Calculated properties

With WC, we obtain for MgZnCo2F10 [C2] a largest single-site spin moment (m_max) of 2.953 μB.

With LDA, we obtain for a sheet of CrCl3 (chromium(III) chloride) (in-plane strain: +3%, biaxial) a largest single-site spin moment (m_max) of 2.694 μB.

Calculations on HfMoV2O8 [P2] with HSE03 yield a largest single-site spin moment (m_max) of 1.452 μB.

Calculations on Mo3NiB3 [Cmcm] with GGA-PBE yield a largest single-site spin moment (m_max) of 0.000 μB.